Y2RuIrIn (space group Imm2) | r2SCAN | Fermi-surface rms of the electron group velocity 0.42 ×10⁶ m/s | logarithmic average phonon frequency ω_log 13 meV | λ-weighted rms phonon frequency √⟨ω²⟩ 15 meV | λ⟨ω²⟩ 97 meV² | phonon energy at 50% of the integrated e-ph coupling strength λ 13 meV | ħω_max 26 meV
SrNiGe3 (space group I4mm) | r2SCAN | Fermi-surface rms of the electron group velocity 0.70 ×10⁶ m/s | logarithmic average phonon frequency ω_log 16 meV | λ-weighted rms phonon frequency √⟨ω²⟩ 18 meV | λ⟨ω²⟩ 130 meV² | phonon energy at 50% of the integrated e-ph coupling strength λ 16 meV | ħω_max 30 meV
CrB-type HfAl (space group Cmcm) | PBEsol + spin-orbit coupling | Fermi-surface rms of the electron group velocity 0.52 ×10⁶ m/s | logarithmic average phonon frequency ω_log 13 meV | λ-weighted rms phonon frequency √⟨ω²⟩ 18 meV | λ⟨ω²⟩ 140 meV² | phonon energy at 50% of the integrated e-ph coupling strength λ 12 meV | ħω_max 50 meV
TmRuGa₃ (space group Pm3̄m) | r2SCAN | Fermi-surface rms of the electron group velocity 0.53 ×10⁶ m/s | logarithmic average phonon frequency ω_log 13 meV | λ-weighted rms phonon frequency √⟨ω²⟩ 16 meV | λ⟨ω²⟩ 97 meV² | phonon energy at 50% of the integrated e-ph coupling strength λ 14 meV | ħω_max 31 meV